DFT results

1. monoclinic C5Nb6, cadmium dissolved at low concentration: r²SCAN enthalpy of solution of Cd substituting for Nb 3.02 eV, Nb-site substitutional solution enthalpy of Cd at solute saturation 3.02 eV, relaxation volume of Cd on the Nb site 4.5 Å³